## Ti$_{2}$NbTa$_{2}$C$_{5}$ in #166, Mg$_{\mathrm{Ti}}$, 1 in 8
SevenNet-l3i5 (machine-learned potential) results
ΔE$_{sub}$: 3.28 eV

## La$_{2}$Ir$_{3}$PdAl$_{4}$ in #115, Pt$_{\mathrm{Pd}}$, 1 in 4
r2SCAN+SOC results
remark: doubtful: it includes the strain energy of another functional's geometry
ΔE$_{sub}$: -0.62 eV

## Rb2Ag2GeS4 in C2/c, Ca substituting for Ag (site 1 of 2), 1 in 8
DFT-PBEsol results
ΔE$_{sub}$: -2.05 eV

## NiZn$_{2}$O$_{4}$ in #74, Cu$_{\mathrm{Zn}}$ (6-fold site), 1 in 8
DFT-PBEsol results
ΔE$_{sub}$: 1.46 eV